Calculated properties

DFT-r2SCAN run on amorphous mixed oxide of indium, gallium and zinc in the atomic proportions 2:2:1, O atom (bonded to 2 In and 2 Zn at 1.97 to 2.27 Å), defect-free, melt-quenched sample 1 (remark: such values missed their lab check; a learned potential made the glass) finished: ¹⁷O quadrupole coupling constant (C_Q) = -1.50 MHz, quadrupole asymmetry parameter η = 0.81
B2GP-PLYP-D3(BJ)//ωB97X-D3(BJ) run on gas-phase ion-pair formation e⁻ + HfCl(NMe2) → HfCl⁺ + NMe2⁻ + e⁻ (remark: not checked against measurements; the spin-orbit correction may lower a closed shell slightly too much) finished: thermodynamic threshold energy at 0 K = 10.75 eV
r2SCAN+rVV10 run on Cl₂ on W(110) with one threefold-hollow O per two surface W atoms in a (2×1) arrangement, coverage 0.88 per nm², reacted: split into 2 × Cl (on W), 1 Cl-Cl bond opened finished: Σq_Bader over the original adsorbate atoms = -1.09 e, work function change upon adsorption = -0.03 eV
r2SCAN+rVV10 run on free-standing (100) slab of cubic (Fm-3m) HfO₂ with 8 cation layers, adsorbate-free, no symmetry breaking allowed (remark: not checked against measurements) finished: parent-crystal ΔE vs. bulk monoclinic (P21/c) = 203.1 meV per cation
DFT-HSE06 run on interstitial oxygen in low-density amorphous InGaZnO₄ (4.75 g/cm³), at a site where it rests at charge 0 as a peroxide ion, with O bonded to Zn at 2.01 Å, In at 2.25 Å, and O bonded to Ga at 1.90 Å, In at 2.27 Å, Fermi level at the conduction band minimum, against ½O2 (remark: a learned potential made the glass; not checked against measurements, and a related check on crystals missed; one site in one model) finished: charged-state formation energy (q = 0) = 0.68 eV, charged-state formation energy (q = -2) = -1.30 eV
r2SCAN-D4//PBE0-D3(BJ) run on gas-phase reaction MoF6 + SiH4 → MoHF5 + SiH3F (remark: not checked against measurements) finished: one-step activation enthalpy at 298 K relative to the separated reactants = 87.4 kJ mol⁻¹
DFT-HSE06 run on AlN, substitutional C impurity at the Al site, charge state -1, C relaxed off-center finished: carbon–nitrogen separation for the 4th closest N in the combined coordination environment of C and its unrelaxed site = 3.14 Å, C–N stretching force constant for the 4th nearest N among the neighbors of C and of its initial site = -0.3 eV/Å²
DFT-r2SCAN run on low quartz (SiO₂), substitutional B impurity at the Si site neighboring a substitutional C impurity at the Si site, charge 0, C1 symmetry, local vibrational mode: the 3rd highest of 6 (remark: its lab check passed, but had no case like this) finished: change in harmonic wavenumber when the defect's boron-11 atom is replaced by boron-10 = 34.8 cm-1
rev-vdW-DF2 run on elementary step *SiI₂OC(CH₃)(CHC(CH₃)(O)) → *acac + *SiI₂ over RuSi(110) (CsCl-type, Ru/Si-terminated), acac: acetylacetonate (remark: this method missed its lab check) finished: Ea from the adsorbed reactant = 1.02 eV
r2SCAN with semicore states run on amorphous In-Ga-Zn oxide (In:Ga:Zn = 1:4:1), O atom (bonded to 1 Ga and 2 Zn at 1.82 to 2.02 Å), defect-free, quenched sample 2 (remark: such values missed their lab check; a learned potential made the glass) finished: ¹⁷O quadrupole coupling constant (C_Q) = 4.37 MHz
rev-vdW-DF2 run on layer of adsorbed NH on the Si-terminated IrSi(011) slab (axes labelled so that b < a < c), periodic surface cell of 1.57 square nanometres finished: eΦ at an adsorbate coverage of 0.6 per nm² = 5.03 eV, mean atoms-in-molecules (Bader) net charge per adsorbate at 0.6 per square nanometre = -1.05 e
rev-vdW-DF2 on r2SCAN+rVV10 geometries run on 1H-WS₂ monolayer, free-standing, with one top-side S point vacancy and one Ga atom (remark: the same calculation in r2SCAN+rVV10 missed its lab check) finished: E_ads at the most favorable site, referenced to the isolated atom, positive for binding = 2.19 eV, penetration transition-state energy vs. free atom = 3.67 eV, energy change from an adatom on the pristine sheet to the most stable site = -1.31 eV, transition-state energy for passing through the sheet, relative to an adatom on the pristine sheet = 4.56 eV
r2SCAN on r2SCAN+rVV10 geometries run on bare Si(100), with buckled dimers (p(2×2)), surface Si atom (bonded to 3 Si, and to I of the adsorbate; 0.4 Å below the adsorbate-free surface's top heavy atom; one of 2 alike) beside intact adsorbed HfI4, coverage 0.85 per nm² finished: ground-state Bader charge of Si = 0.09 e, final-state partial charge on Si from Bader analysis, including the charge of the core hole = -0.96 e, peak-to-peak variation of the initial-state silicon 2p3/2 shift among like atoms = 0.11 eV
RPBE on r2SCAN geometries run on Si₃N₄, PKA on the Si sublattice, β-Si₃N₄ phase, one run, 39.1 eV primary knock-on atom with 4 bonds to N, 182 atoms, T = 0 K, initial velocity tilted ~3° from [11-20] and at 25° to one of its bond vectors, aimed 0.7 Å off the N atom 1.6 Å ahead (remark: not checked against measurements) finished: stored defect energy after relaxation = 9.40 eV
LAK on r2SCAN geometries run on amorphous mixed oxide of indium, gallium and zinc in the atomic proportions 3:1:1, In atom (bonded to 5 O; 2.59 Å from the defect) at an O vacancy holding one H (charge +1; as H on metal; the missing O was bonded to 2 In and 1 Ga; nearest metals Ga at 1.6 Å, In at 2.2 Å, In at 2.6 Å, In at 3.2 Å and In at 3.6 Å) (remark: such values missed their lab check, which had only other elements; a learned potential made the glass) finished: ¹¹⁵In NMR quadrupolar coupling parameter C_Q = 332 MHz
DFT-r2SCAN run on BeTe [F-43m], slip by 1/2[1-10] on (110) finished: length of the slip vector, b = 4.001 Å
DFT-r2SCAN run on nitrogen vacancy (V_N) in the vicinity of the Si₃N₄/Si(001) interface, site in the amorphous Si₃N₄ film, 3.7 Å off interface 1, CN = 3 (Si) (remark: one site in one model; the same calculation in HSE06 missed its lab check) finished: ε(+1/0) − E_VBM, Si = 0.16 eV, ε(0/-1) − E_VBM, Si = 0.51 eV
PBEsol ΔSCF on HSE06 geometries run on HfO₂/In-terminated InP(001), P atom (bonded to 4 In at 2.55 to 2.56 Å; 7.9 Å into the InP from the interface) in a stack (remark: atoms' shifts narrowly missed their lab check; one small model of the interface) finished: core-level shift (CLS) of P 2p from its mean binding energy at interior sites of the InP = 0.00 eV, initial-state contribution to the P 2p core-level shift relative to the mean line inside the InP = 0.00 eV, core-hole screening contribution to the P 2p shift with respect to the average line in the interior of the InP = 0.00 eV
ωB97M-V/SMD//B3LYP-D4 run on the first transition state in the aqueous oxidation of the Si-Si bond of Si(SiH3)F2-SiH3 (a cluster model of silicon) by HOCl, 3 further explicit waters, etchant at 1 mol/L, multistep oxidation; at this point: Si-O forms and H transfer finished: Wiberg bond order (WBO) of the silicon–silicon bond to the leaving group = 0.94, intrinsic atomic orbital partial charge on the central silicon atom = 1.12 e, q_IAO(leaving Si) = 0.34 e, Wiberg index for the partially formed Si-O bond = 0.22
DFT-r2SCAN run on Mo [Im-3m], interstitial H, most stable site, H next to 4 Mo (remark: rough, from a coarse k-mesh) finished: V_rel = 2.8 Å³
harmonic transition-state theory on rev-vdW-DF2 run on reaction Ru(C6H6)(tmm)* + O* → Ru(C6H6)* + CH2C(CH2)CH2O* on Ru(0001), tmm: trimethylenemethane (remark: this method missed its lab check on barriers; only an estimate, as no saddle converged) finished: log10 of the forward reaction rate per site in s⁻¹ at unit coverages and 200 °C = 5.1, log10 of the forward reaction rate per site in s⁻¹ at unit coverages and 300 °C = 6.3, log10 of the forward reaction rate per site in s⁻¹ at unit coverages and 400 °C = 7.1, log10 of the reverse rate constant in s⁻¹ at 300 °C, per site at unit coverages = -7.0
B3LYP-D4/C-PCM run on the first transition state in the aqueous cleavage of the Si-N bond of Si(NHSiH3)2(NH2)-NHSiH3 (a cluster model of silicon nitride) by HF, 3 further explicit waters, etchant at 1 mol/L, associative path; at this point: Si-F forms finished: Si–N distance to the leaving group = 1.707 Å, magnitude of the imaginary vibrational frequency = 95 cm-1, interatomic distance r(Si-F) for the developing bond = 2.316 Å, entering group–reaction centre–leaving group angle = 78 °
DFT-HSE06 run on 4H-SiC [P63mc], Re on Si's site, on the quasi-cubic site of Si, net spin 1 μB at charge +2 and 2 μB at charge +1 (remark: such energies were too low in their lab check) finished: vertical luminescence energy for conduction-band electron capture, initial defect charge +2 = 2.60 eV, Franck-Condon photoionization energy for hole release from charge +2 = 0.54 eV
r2SCAN+rVV10//rev-vdW-DF2 run on *Al(N(CH₃)₂)3Cl → *Al(N(CH₃)₂)3 + *Cl on NiAl(110) (Al/Ni termination) (remark: this method puts whole depositions too far uphill) finished: surface reaction energy ΔE, each adsorbate in its own cell = -0.27 eV